Computed values

compound  system  theory  remark  result
one V atom on free-standing monolayer h-BN with a four-atom hole (one N and its three neighbours)  -  RPBE on r²SCAN+rVV10 geometries  the same calculation in r2SCAN+rVV10 missed its lab check  E_sheet + E_free atom − E_sheet+atom at the most stable site 8.40 eV; lowest-energy-site energy with respect to an adatom on the pristine monolayer -8.12 eV
Cl-covered Si(001)-2×1  neutral Te atom on Si's site, 2.36 nm² cell  r²SCAN+rVV10  -  avg. Te-host bond length (Te in atomic layer 2) 2.70 Å; mean length of the Te atom's bonds to the host (in the third atomic layer (between the dimer rows)) 2.70 Å; mean length of the Te atom's bonds to the host (in the fourth atomic layer (between the dimer rows)) 2.71 Å; mean length of the Te atom's bonds to the host (in the fourth atomic layer (under a dimer row)) 2.65 Å; d_avg of the Te–host bonds with Te in atomic layer 6 2.67 Å; mean length of the Te atom's bonds to the host (in the ninth atomic layer) 2.67 Å
amorphous InZnO_x (In/Zn = 2/1)  O atom (bonded to 4 In at 2.05 to 2.44 Å), no defects, quench #2  LAK on r²SCAN geometries  such values missed their lab check; a learned potential made the glass  C_Q(¹⁷O) 1.19 MHz
standard-density a-SiO2 network prepared by the bond-switch technique  one triplet O2 molecule, most stable site in a single supercell, center 3.07 Å from the nearest unperturbed host atom, shortest guest–host distance d(O–O) = 2.97 Å  r²SCAN on r²SCAN+rVV10 geometries  not checked against measurements; the glass is a bond-switching model; the search can miss sites where the gas takes an electron or reacts  energy of solution from the gas phase (negative if energetically favourable) -0.09 eV